First-principles data

When MoWSSe3 [P3m1] (+1% axial strain in the [11-20] direction) is calculated with LDA, the hole conductivity effective mass (directional harmonic mean) is 0.796 m_0.

We ran MS2 on hexagonal La2O3 [P-3m1] and found that its softest optical mode frequency at q = 0 (negative if unstable) is 101.5 cm-1.

When In3AlO6 [R3] is calculated with WC (remark: doubtful), the hole conductivity effective mass (directional harmonic mean) is 1.670 m_0.

We ran GFN1-xTB (tight binding) on zinc-blende AlP [F-43m] (+1.2% biaxial strain in the (110) plane) and found that its total energy per atom referenced to zero strain is 2.598 meV atom⁻¹ and its mean in-plane normal stress in the tension-positive convention is 1.591 GPa.

When NiCo2Fe3 [P4/mmm] (+3% uniaxial deformation along [001], cell otherwise fixed) is calculated with PBE (remark: doubtful: the average over energy may be far from the value at the Fermi level itself, and can even change the other way), the near-Fermi-level density of states (DOS, window half-width ≈ 0.2 eV) is 1.037 states/eV per atom and the electron spin polarization in an energy window around EF is -72.55 %.

When ReBiO4 [Cmcm] (-3% uniaxial strain along [001], other dimensions held) is calculated with PET-MAD-S 1.6 (machine-learned potential), the total energy per atom referenced to zero strain is 8.844 meV atom⁻¹ and the longitudinal stress in uniaxial tension (+) or compression (−) is -7.433 GPa.

When Fe5Co3Mn2 [P4/mmm] is calculated with PET-OMat-S (machine-learned potential), the average volume per atom is 11 Å^3/atom.

We ran MACE-MPA-0 (machine-learned potential) on BiAgMg2O4 [Pmc21] and found that its softest optical mode frequency at q = 0 (negative if unstable) is 19.41 cm-1.

When Ge3Si3N8 [R3] is calculated with PBEsol, the elastic stiffness coefficient c33 is 468.0 GPa, the elastic stiffness coefficient c44 is 105.8 GPa, the Poisson's ratio (Hill) is 0.275, the hardness (Vickers, empirical estimate) is 18.28 GPa, the longitudinal sound velocity vl (polycrystalline) is 9.104 km/s and the vt (polycrystal) is 5.069 km/s.

We ran WC on CoMoSi [F-43m] and found that its total magnetic moment per atom is 0.2 μ_B/atom.

When GaIn4P3As2 [R3m] (-1.2% biaxial strain parallel to (0001)) is calculated with GFN1-xTB (tight binding), the average volume per atom is 26 Å^3/atom.

When magnesium tin nitride [P3m1] (lattice parameters set to MgGeN2 values) is calculated with PET-OMat-S+D3(BJ) (machine-learned potential), the VRH shear modulus G is 47.74 GPa, the Young's modulus (Voigt–Reuss–Hill average) is 134.0 GPa, the elastic stiffness coefficient c11 is 324.8 GPa, the elastic stiffness coefficient c12 is 212.2 GPa, the elastic stiffness coefficient c13 is 171.2 GPa and the elastic stiffness coefficient c33 is 325.9 GPa.

We ran AM05 on a 2D slab of SnVS2Se2 (uniaxial ΔL/L0 = -1.5% along the in-plane direction orthogonal to a shortest lattice vector) and found that its near-Fermi-level density of states (DOS, window half-width ≈ 0.2 eV) is 0.509 states/eV per atom, its electron spin polarization in an energy window around EF is 56.06 % and its largest on-site spin moment is 0.926 μB.

When SnSiO4 [P2] (under biaxial strain of +1.6% in the (100) plane, other dimensions fixed) is calculated with PBEsol, the mean NN distance is 1.726 angstrom, the shortest Si nearest-neighbour distance is 1.637 angstrom and the distance from silicon to the furthest atom in its first coordination sphere is 1.662 angstrom.

We ran WC on InScN2 [R-3m] (-0.75% biaxial strain parallel to (0001)) and found that its total energy per atom referenced to zero strain is 1.905 meV atom⁻¹ and its mean in-plane normal stress in the tension-positive convention is -3.389 GPa.

When Al7Co [P2/m] (-1.5% biaxial strain parallel to (001)) is calculated with EAM (force field), the average volume per atom is 16 Å^3/atom.

We ran PBE on Ti3ZrSr4O12 [Pmmm] (pressure: 4 GPa) and found that its hole conductivity effective mass (directional harmonic mean) is 1.247 m_0.

When NbTaO4 [P21/c] (+1.5% axial strain in the [100] direction) is calculated with r2SCAN, the calculated energy band gap is 0.0 eV.

When Ge9Si7 [P3m1] is calculated with HSE03 (remark: doubtful: the step to a band edge, which was taken from another method's bands, may not hold here), the calculated min. direct gap is 0.818 eV.

We ran MACE-MPA-0 (machine-learned potential) on Sn2Cu3Ni3 [Amm2] and found that its softest optical mode frequency at q = 0 (negative if unstable) is 82.78 cm-1.

When AlAg [Cmmm] is calculated with PW91, the near-Fermi-level density of states (DOS, window half-width ≈ 0.2 eV) is 0.274 states/eV per atom and the average Fermi velocity is 10.62 10⁵ m/s.

When iridium monosilicide [F-43m] (pressure: 12 GPa) is calculated with LDA, the calculated energy band gap is 0.0 eV.

We ran PBE0 on tetragonal BaTiO3 [P4mm] and found that its calculated energy band gap is 4.0 eV. As measured, BaTiO3 (P4mm) has a band gap of 3.2 eV (tetragonal, approximate).

We ran vdW-DF2 on ZnSnSSe [P3m1] and found that its electron band mass is 0.41 m_0.

We ran PBEsol on Sn2CaSb2 [P-3m1] and found that its E_f is -0.3 eV/atom.

When WTaSSe3 [P3m1] (+1.5% biaxial strain parallel to (0001)) is calculated with PBE+D3(BJ), the strain perpendicular to the (0001) plane is -0.432 %.

We ran PBEsol on calcium selenate [F-43m] and found that its calculated density is 3.023 g/cc, its mean NN distance is 1.882 angstrom, its unit-cell edge length a is 7.381 angstrom and its average distance from the Ca site to its 12 nearest neighbors is 3.052 angstrom. In experiments on CaSeO4 (tetragonal, I41/a), the density is 3.93 g/cm³.

We ran rSCAN on Zn2LiNa3S4 [Imm2] and found that its calculated energy band gap is 2.0 eV.

When TaNbN2 [P-6m2] (+2% biaxial strain in the (11-20) plane) is calculated with PBE (remark: without LO-TO splitting), the top zone-centre optical mode is 604 cm-1.

When potassium antimonide [Fm-3m] (pressure: 2 GPa) is calculated with PBE+D3 (remark: doubtful), the hole conductivity effective mass (directional harmonic mean) is 0.919 m_0.

When InGa2AlAs4 [R3m] (-3% uniaxial strain along [0001], other dimensions held) is calculated with GFN1-xTB (tight binding), the total energy per atom referenced to zero strain is 6.987 meV atom⁻¹ and the longitudinal stress in uniaxial tension (+) or compression (−) is -3.216 GPa.

When tellurium [Pm-3m] (pressure: 2 GPa) is calculated with PBEsol, the unit-cell edge length a is 3.112 angstrom, the calculated density is 7.033 g/cc, the mean NN distance is 3.112 angstrom, the shortest Te nearest-neighbour distance is 3.112 angstrom, the distance from tellurium to the furthest atom in its first coordination sphere is 3.112 angstrom and the relative volume change is -3.062 %. Measurements on Te (hexagonal-rhombohedral, P3121) at ambient pressure find a density of 6.24 g/cm³ (293 K).